| Compound | Space group | Case | Functional | Remark | Result |
|---|---|---|---|---|---|
| Ni3PdGe4 (nickel palladium germanide) | Pm | applied [001]–[010] shear of +4.5% | SevenNet-0 (machine-learned potential) | - | strain energy per atom 2.794 meV atom⁻¹; shear stress component 1.363 GPa |
| Ca2MnCoO6 (calcium manganese cobalt oxide) | P4/mmm | - | PET-OMat-S (machine-learned potential) | - | C44 81.12 GPa |
| BeCd2MgSe4 | Pmm2 | - | PBEsol | - | density 4.867 g/cc; average nearest-neighbor distance 2.417 angstrom; a 4.066 angstrom; length of lattice vector b 8.247 angstrom; cell parameter along the c axis 5.841 angstrom; mean bond length between the Mg site and its 4 nearest neighbours 2.567 angstrom |
| ordered In0.4Al0.6As | R3m | - | LDA | - | electron effective mass 0.05 m_e |
| InPS4 | I-4 | +3% uniaxial strain along [100] | RPBE | doubtful | electron effective mass 0.48 m_e |
| BaTi3O6 (barium titanium oxide) | P4/mmm | - | PBE | doubtful: it includes the strain energy of another functional's geometry | E_form -2.79 eV/atom |
| ordered AlSb0.25As0.75 | P-43m | +0.75% biaxial strain parallel to (001) | GFN1-xTB (tight binding) | without LO-TO splitting | maximum zone-center phonon frequency (no LO-TO splitting) 361 cm⁻¹ |
| BaNbO3 (barium niobium oxide) | P6_3/mmc | - | r2SCAN | - | DOS near E_F (about ±0.4 eV) 0.150 states/eV per atom |